First-principles data

Formula  Symmetry  Case  Method  Remark  Result
Ni6BP2  P-6  -  r2SCAN meta-GGA  -  volume 10.1 Å³ per atom
AlMg$_2$BiSe$_5$  P3m1  -  r2SCAN meta-GGA  -  density 5.04 g/cm³; energy above competing phases 28 meV/atom; cohesive energy 3.47 eV/atom
VO (vanadium(II) oxide)  Cmc2$_1$  -  r2SCAN+U+rVV10  -  net moment 0.00 μB per atom
NaGd2BS5  I4/mcm  -  DFT (PBE)  -  largest atomic moment 6.89 μB; magnetisation 0.00 T; lead of parallel spins over the best other order -3 meV per magnetic atom
Ni$_4$Li$_3$SbO$_8$  C2/m  -  r2SCAN+U  -  volume 9.4 Å³ per atom
BiLaBa$_2$O$_6$  R-3  -  r2SCAN meta-GGA  -  energy of formation -2.60 eV per atom
Ag$_{15}$Co$_2$O$_3$  P-3m1  -  r2SCAN meta-GGA  -  largest atomic moment 0.40 μB; magnetisation 0.03 T; size of the spin polarisation at Fermi level 30 %
ZnLu$_2$SrO$_5$  P3m1  -  HSEsol  -  calculated band gap 4.05 eV
Tl$_7$Sb$_6$S$_{13}$  R-3  -  r2SCAN+rVV10  -  volume 25.7 Å³ per atom
Ba2TiS4  Pnma  -  r2SCAN+rVV10  -  net moment 0.00 μB per atom
Mn6SiBC2  Amm2  -  r2SCAN meta-GGA  -  largest atomic moment 2.57 μB; magnetisation 1.65 T; size of the spin polarisation at Fermi level 21 %; lead of parallel spins over the best other order 84 meV per magnetic atom
AgCs$_2$Sb  Cmcm  -  HSEsol  -  volume 40.7 Å³ per atom
β-silyl rubidium  -  -  derived from G0W0 with the Bethe-Salpeter equation (from r2SCAN)  -  calculated mismatch between the optical gap and 3.9 eV 0.55 eV
KLaP2Se6  P21  -  r2SCAN+rVV10  -  energy of formation -1.01 eV per atom
NaK$_5$S$_3$  Imm2  -  HSEsol  -  calculated least direct gap 3.32 eV; density 1.86 g/cm³; energy above competing phases 30 meV/atom
NaBeP  P63/mmc  -  DFT (PBE)  -  energy of formation -0.48 eV per atom
ZrCCl8  P-1  no spin  r2SCAN+rVV10  -  density 2.45 g/cm³; cohesive energy 3.62 eV/atom
CrRbO$_2$  P6$_3$/mmc  -  r2SCAN+U  -  calculated band gap 2.93 eV
TiLa$_3$Sb$_5$  P6$_3$/mcm  -  r2SCAN+rVV10  -  net moment 0.00 μB per atom
T2-W$_5$SiB$_2$  -  -  r2SCAN meta-GGA  -  volume 12.6 Å³ per atom
La2Yb7As6  R-3  -  DFT (PBE)  -  net moment 0.00 μB per atom
VMn$_4$O$_5$  P2$_1$/m  -  r2SCAN+U  -  calculated band gap 0.81 eV
MoScF$_6$  R-3  -  r2SCAN+U  the magnetic order is undecided  largest atomic moment 1.76 μB; magnetisation 0.00 T; lead of parallel spins over the best other order 0.0 meV per magnetic atom
NbCrBa$_2$O$_6$  Fm-3m  -  r2SCAN meta-GGA  -  net moment 0.00 μB per atom